Computed values

DFT-r2SCAN run on RbKPtC₂ (No. 164) finished: calculated density = 4.55 g/cm^3, energy relative to the most stable decomposition products = 6 meV per atom, cohesive energy Ec = 4.67 eV per atom
DFT-r2SCAN run on CsMnCl₄ (No. 148) finished: calculated density = 3.04 g/cm^3, energy relative to the most stable decomposition products = 25 meV per atom, cohesive energy Ec = 3.23 eV per atom
a learned potential, which relaxed it where DFT didn't run on ordered Rb₀.₅Na₁.₅PtC₂ (No. 11) finished: average atomic volume at the MLIP-relaxed geometry = 19.73 Å³ per atom, formation energy of the structure optimised solely with a machine-learnt potential = -0.032 eV per atom, energy above hull after MLIP-only relaxation = 63 meV per atom
DFT-r2SCAN run on Y₂Co₂Br (No. 194) (remark: the magnetic order is undecided) finished: maximum local magnetic moment = 1.66 Bohr magnetons, μ_0M_s = 0.30 T, modulus of the electron spin polarization P(EF) = 5 %, ferromagnetic stabilization energy relative to the lowest competing magnetic order = 1 meV per magnetic atom
DFT-PBE run on CsMn₂Sb₂ (No. 139) finished: maximum local magnetic moment = 3.60 Bohr magnetons, μ_0M_s = 0.00 T, modulus of the electron spin polarization P(EF) = 0.0 %, ferromagnetic stabilization energy relative to the lowest competing magnetic order = -178 meV per magnetic atom
DFT-PBE run on KGaRuO₄ (No. 5) finished: formation enthalpy = -1.20 eV per atom
DFT-r2SCAN run on Cs₂Li₄Mo₃O₁₂ (No. 1) finished: magnetic moment = 0.00 μB/atom
DFT-r2SCAN run on inverse spinel Zn2SnO4 (Imma) finished: magnetic moment = 0.00 μB/atom
DFT-HSE06 run on CsAsF₆ (cesium hexafluoroarsenate) (No. 166) finished: calculated minimum direct band gap = 8.24 eV
DFT-r2SCAN run on Hf₃WOs₄ (No. 139) finished: formation enthalpy = -0.41 eV per atom
DFT-r2SCAN run on K₂CuFeF₆ (No. 225) finished: calculated density = 3.77 g/cm^3, energy relative to the most stable decomposition products = 53 meV per atom
DFT-r2SCAN run on CrB-type yttrium monosilicide finished: volume per atom = 21.7 Å³ per atom
DFT-r2SCAN run on MgRhF₆ (No. 148) finished: calculated density = 4.10 g/cm^3, energy relative to the most stable decomposition products = -45 meV per atom, cohesive energy Ec = 4.06 eV per atom
DFT-r2SCAN run on Mg₅Au₆Sn₉ (No. 160) finished: formation enthalpy = -0.34 eV per atom
DFT-r2SCAN run on Ti2C (Fd-3m) finished: formation enthalpy = -0.75 eV per atom
DD-r2SCANH with spin-orbit coupling run on Li₂CuAuO₄ (No. 136) finished: calculated bandgap energy = 2.44 eV